## gallium(III) nitride, zirconium atom occupying a gallium lattice site (ZrGa)
HSE06 hybrid DFT results
d$_{NN}$(Zr–N) at q = +1: 2.04 Å
Zr displacement from the ideal lattice site, charge state +1: 0.04 Å

## amorphous HfO$_{2}$ surface bearing 6.7 OH groups per nm², tetrakis(dimethylamido)hafnium adsorbed on a full inhibitor layer of pivalic acid (bound by tBuCOOH + OH* → C5H9O2* + H2O; 3.3 per nm²), less one molecule per cell,, slab cell with a surface area of 1.19 nm²
transition-state theory on ωB97M-V//r2SCAN+rVV10 results
remark: not checked against measurements; one patch of a glass that a learned potential made; with estimated vibrations
Arrhenius activation energy of molecular desorption at 250 °C: 1.07 eV
log10 of the molecular desorption rate constant in s⁻¹ at 150 °C: 6.3
log10 of the molecular desorption rate constant in s⁻¹ at 250 °C: 8.8
log10 of the molecular desorption rate constant in s⁻¹ at 350 °C: 10.4

## α-cristobalite SiO$_{2}$(101) surface with 4.9 single silanols/nm², etch step (*O)SiF3 + CHF3(g) → *OCHF2 + SiF4(g) (CHF3 breaking the last Si-O back bond; once the site has reacted with 2 HF), 1.63 nm² slab model
r2SCAN+rVV10 results
vacuum-referenced highest occupied eigenvalue of the slab prior to the step: -8.26 eV
LUMO level of the slab before the etch step (E$_{vac}$ = 0): -1.62 eV
change Δp in the outward component of the cell's electric dipole moment from the starting surface to the activated complex: 0.07 e Å

## amorphous form of AlF$_{3}$, reaction Al* + 3 F* + 3 HNMe2(g) → Al vacancy + Al(NMe2)3(g) + 3 HF(g) at a top Al atom (originally bonded to 5 F), A = 1.39 nm² per surface cell
RPBE//r2SCAN+rVV10 results
remark: r2SCAN+rVV10 missed its lab check on which materials etch; one site of one small amorphous model
total reaction energy per atom removed: 5.82 eV

## pristine surface of amorphous InGaZnO$_{4}$, N atom (bonded to 2 C and Hf, and to Zn of the surface) of intact adsorbed Hf(NMe2)4, adsorbed at a surface density of 0.86 × 10¹⁴ per cm²
r2SCAN ΔSCF on r2SCAN+rVV10 geometries results
remark: not checked against measurements; one small patch, and a learned potential made the glass; partly dissociated, with a bond stretched by over 18%
N 1s binding energy minus that of N bonded to 2 C and one Hf in Hf(NMe2)4 gas: 1.43 eV
initial-state component of the N 1s XPS chemical shift with respect to N bonded to 2 C and Hf in gaseous tetrakis(dimethylamido)hafnium: 2.53 eV
N 1s BE shift, final-state part (ref. N bonded to 2 C and Hf in TDMAH gas): -1.10 eV

## 4H-silicon carbide, nitrogen–vacancy defect pair (NC–VSi), 4H polytype, charge -3, on the Si site with 4 C at 1.88 to 1.89 Å and the C site with 4 Si at 1.88 to 1.90 Å, atom: Si with 1 N at 1.76 Å and 3 C at 1.88 to 1.90 Å, 1.8 Å from the defect
r2SCAN ΔSCF results
remark: such values missed their lab check; the frozen core may make Si's shifts 10 to 20% too large
ΔE$_{B}$(Si 2p) relative to the same site in the perfect lattice: -0.66 eV
ΔE$_{B}$(Si 2p) relative to the perfect-crystal Si site average: -0.64 eV
initial-state contribution to the Si 2p core-level shift relative to the same site in the perfect crystal: -0.75 eV
final-state term of the Si 2p CLS (referenced to the equivalent site in the defect-free bulk): 0.09 eV

## wurtzite-structure GaN containing 25 at.% magnesium and 8.33 at.% molybdenum relative to total cations, zero stress, one Ga$_{32}$Mg$_{12}$Mo$_{4}$N$_{48}$ special quasirandom structure (SQS)
r2SCAN+rVV10 results
volume per cation: 23.82 Å³
c/a: 1.603
internal parameter u averaged over the cell: 0.3792

## O vacancy with added NH near the a-Al$_{2}$O$_{3}$/a-InGaZn$_{4}$O$_{7}$ interface, 0.1 Å into the a-Al$_{2}$O$_{3}$ from interface 1
TASK results
remark: one site in one model; shallow levels aren't counted; the passivant doesn't stay bonded at the defect; includes a wider rearrangement of the stack
stable defect charge at E$_{F}$ − E$_{V}$ = 0, with E$_{V}$ that of a-InGaZn$_{4}$O$_{7}$: 2 e
q(E$_{F}$ = E$_{CBM}$), a-InGaZn$_{4}$O$_{7}$: 0.00 e

## amorphous Ga-Zn-O with Ga:Zn = 1:2, O vacancy holding one H (charge 0; as H on metal; the missing O was bonded to 1 Ga and 2 Zn; nearest metals Zn at 1.4 Å, Zn at 2.0 Å, Ga at 2.6 Å, Ga at 3.2 Å and Zn at 3.5 Å)
HSE06 on r2SCAN geometries results
remark: not checked against measurements; a learned potential made the glass; this form is never the stable one in HSE06
rms EPR linewidth ΔB$_{rms}$ (whole pattern, In, Ga and H hyperfine structure): 58.7 mT
RMS field spread σ$_{B}$ of the whole In, Ga and H EPR hyperfine pattern about its center of gravity (largest single-nucleus contribution excluded): 0.6 mT
normalized participation ratio of the spin density (~160-atom cell): 0.043

## rutile germania, arsenic interstitial ($\mathrm{As_{i}}$), ground-state configuration along the migration path
r2SCAN meta-GGA results
remark: a rival form or path lies close; not checked against measurements
defect relaxation volume in charge state +3 at E$_{F}$ = E$_{VBM}$: 24.3 Å³
relaxation volume at charge +3, Fermi level at the bottom of the conduction band: 49.0 Å³

## polar Pca2₁ Hf$_{0.5}$Zr$_{0.5}$O$_{2}$ containing Al on 6.25% of cation sites together with compensating O-site vacancies on 1.56% of O sites, (111) thin film under +1% biaxial strain, one quasirandom Hf$_{15}$Zr$_{15}$Al$_{2}$O$_{63}$ supercell
r2SCAN+rVV10 results
volume per cation: 33.53 Å³
average anion off-centring along the polar direction, relative to the fluorite sites: 0.230 Å
σ$_{∥}$ (mean in-plane stress, tensile positive): 2.7 GPa

## Ru(0001) slab with an ordered (2×2) overlayer of O adatoms in threefold hcp positions (¼ monolayer), C atom (bonded to H and 2 C) of intact adsorbed acetylacetone (enol), adsorbed at a surface density of 0.99 × 10¹⁴ per cm²
r2SCAN ΔSCF on r2SCAN+rVV10 geometries results
remark: its lab check passed, but had no case like this
Fermi-referenced C 1s XPS binding energy calibrated to a single measured peak: 284.35 eV